DFT results

[rev-vdW-DF2] CO2* on CO-precovered Rh(211), 9.4 CO nm⁻², 1.07 nm² surface supercell: O-C bond length of the adsorbed species = 1.17 Å